DFT (PBEsol) gives MgCu2Te3 (P3m1) a D(E) averaged from about 0.4 eV below to about 0.4 eV above E_F of 0.574 states/eV per atom. DFT (PBE) predicts that ordered Hf0.5Zr0.5SSe (No. 8) (+0.75% axial strain in the [001] direction) has a hole effective mass m_h* harmonically averaged over directions of 0.301 mₑ.